Simulation summary

crystal & symmetry & system & functional & result \\
\hline
Tl3YNp2Se6 & C2/m & 237Np Mössbauer spectrum & r2SCAN+rVV10 & δ(Np) relative to NpAl2 22 mm/s \\
Zr3NpBa4O12 & Im-3m & Np-237 Moessbauer spectrometry & r2SCAN meta-GGA & δ(Np) relative to NpAl2 -14 mm/s \\
Tl2Sc2NpS6 & C2/m & 237Np Mössbauer spectrum & r2SCAN+rVV10 & δ(Np) relative to NpAl2 -5 mm/s \\
NpCdLaO6 & P-31c & Np-237 Moessbauer spectrometry & r2SCAN meta-GGA & δ(Np) relative to NpAl2 -83 mm/s; neptunium nuclear quadrupole coupling e²Qq -2.32 mm/s; principal EFG component Vzz at the Np site -1.19 ×10²¹ V/m²; quadrupole asymmetry parameter for neptunium 0.00 \\
NpRb2CsBr6 & P21/c & Np-237 Moessbauer spectrometry & r2SCAN meta-GGA & δ(Np) relative to NpAl2 29 mm/s \\
K2CeNpN4 & P2/m & 237Np Mössbauer spectrum & r2SCAN meta-GGA & δ(Np) relative to NpAl2 -44 mm/s \\
NpK3Cl7 & Cm & Np-237 Moessbauer spectrometry & r2SCAN meta-GGA & δ(Np) relative to NpAl2 -2 mm/s \\
CsK2NpO4 & C2/m & 237Np Mössbauer spectrum & r2SCAN meta-GGA & δ(Np) relative to NpAl2 -31 mm/s \\
Np4PuS10 & I4/m & 237Np Mössbauer spectrum & r2SCAN meta-GGA & δ(Np) relative to NpAl2 3 mm/s \\
Cs3NpO4(OH)2·3H2O & C2/c & Np-237 Moessbauer spectrometry & r2SCAN meta-GGA & δ(Np) relative to NpAl2 -76 mm/s; neptunium nuclear quadrupole coupling e²Qq -124.65 mm/s; principal EFG component Vzz at the Np site -63.7 ×10²¹ V/m²; quadrupole asymmetry parameter for neptunium 0.34 \\
NpO2(SeO3) & P21/m & 237Np Mössbauer spectrum & r2SCAN+rVV10 & δ(Np) relative to NpAl2 -43 mm/s \\
NpBaLiSe3 & Cmcm & Np-237 Moessbauer spectrometry & r2SCAN+rVV10 & δ(Np) relative to NpAl2 23 mm/s \\
NpSbBr6 & C2 & Np-237 Moessbauer spectrometry & r2SCAN+rVV10 & δ(Np) relative to NpAl2 28 mm/s \\
RhRu2NpB2 & Cmmm & Np-237 Moessbauer spectrometry & r2SCAN meta-GGA & δ(Np) relative to NpAl2 -5 mm/s \\
NpLuPO & Pmc21 & Np-237 Moessbauer spectrometry & r2SCAN meta-GGA & δ(Np) relative to NpAl2 16 mm/s \\
Pd6MgNp & P4/mmm & Np-237 Moessbauer spectrometry & r2SCAN meta-GGA & δ(Np) relative to NpAl2 -27 mm/s \\